Calculated properties

r2SCAN meta-GGA run on Ca2LaRh (Pnma) finished: 400–700 nm absorption cross section per volume of a sphere in water in the small-particle limit = 26 μm²/μm³, 700–1350 nm absorption cross section per volume of a sphere in water in the small-particle limit = 6.7 μm²/μm³
r2SCAN meta-GGA run on MgPd2As (Pnma) finished: second-order elastic constant C11 = 134 GPa, second-order elastic constant C12 = 91.9 GPa, second-order elastic constant C13 = 90.9 GPa, second-order elastic constant C22 = 226 GPa, second-order elastic constant C23 = 97.4 GPa, second-order elastic constant C33 = 146 GPa
r2SCAN meta-GGA run on V2FeCoIr2Al2 (P-4m2) finished: bulk modulus B0 = 212 GPa
r2SCAN meta-GGA run on Ag4Au7Zn (P-1) finished: DOS at EF with SOC = 0.28 per eV per atom